First-principles data

Within harmonic transition-state theory on optB88-vdW//rev-vdW-DF2, bond scission in cyclo[C(CH(CH3)2)CHCHC(CH3)(O)CHCH]* that forms cyclo[C(CH(CH3)2)CHCC(CH3)(O)CHCH]* and an adatom of H on Ru(10-15) (remark: the same calculation in rev-vdW-DF2 missed its lab check on barriers) is found to have a log10 of the forward rate constant in s⁻¹ at 200 °C of 5.9, a log10 of the forward rate constant in s⁻¹ at 300 °C of 7.0, a log10 of the forward rate constant in s⁻¹ at 400 °C of 7.8 and a base-10 logarithm of the per-site reverse rate constant in s⁻¹ at 300 °C and unit coverages of 6.1.
scission of surface-bound MoO(CH2CHCH2) into surface-bound MoO and CH2CHCH2 on Mo(321) was studied in harmonic transition-state theory on rev-vdW-DF2 (remark: this method missed its lab check on barriers), where its log10 of the forward rate constant in s⁻¹ at 200 °C equals 8.3, its log10 of the forward rate constant in s⁻¹ at 300 °C equals 9.2, its log10 of the forward rate constant in s⁻¹ at 400 °C equals 9.7 and its base-10 logarithm of the per-site reverse rate constant in s⁻¹ at 300 °C and unit coverages equals 5.8.